DFT results

## Zn2Cd2Mg2SeS5 [P1]
r2SCAN results
mass density: 3.877 g cm⁻³
mean nearest-neighbour (NN) spacing: 2.401 Å
a-axis lattice constant: 6.952 Å
length of lattice vector b: 6.958 Å
cell length c: 6.977 Å
avg. distance from Se to its 4 NNs: 2.530 Å

## Sn3Si2C3 [Fmm2], at the lattice parameters of Ge3Si2C3
BEEF-vdW results
DOS within ~0.2 eV of EF: 0.108 states/eV per atom

## SnNi2Y2 [Immm]
PBEsol results
frequency of the lowest Γ-point optical mode (negative values denote imaginary frequencies): 105.2 cm-1

## Au3Cu [Pm-3m]
PET-OMat-S (machine-learned potential) results
remark: without LO-TO splitting
ω_max(Γ): 152 cm-1

## HgMn3S2Te2 [P3m1]
LAK results
remark: not the ground state
highest spin moment of any atom: 4.503 μ_B

## vacancy-ordered double perovskite HfCs2Cl6
PBEsol results
static dielectric constant ε0: 6.8

## RhWTi2 [P4/mmm]
vdW-DF-cx results
V/N: 15.0 Å^3/atom

## SnRhHfLi [F-43m]
PBEsol+DMFT results
maximum long-time d-shell magnetic moment in the paramagnetic phase: 0.014 μ_B
maximum instantaneous local moment of a d shell: 1.185 μ_B

## ZrVSe2Te2 [P2/m], on the lattice of ZrHfSe2Te2
r2SCAN+rVV10 results
DOS within ~0.2 eV of EF: 0.377 states/eV per atom
electron spin polarization in an energy window around EF: 52.09 %
highest spin moment of any atom: 1.731 μ_B

## PbAg2SrCl6 [R-3]
r2SCAN+rVV10 results
calculated lowest direct band-gap energy E_dir: 3.889 eV

## MgLa [Cmcm]
SG4 results
calculated bandgap: 0.00 eV
observed: MgLa (Pm-3m): band gap 0 eV (a metal, no gap)

## Al2In2PAs3 [P3m1]
PET-MAD-S 1.6 (machine-learned potential) results
formation energy from the elements: -0.48 eV per atom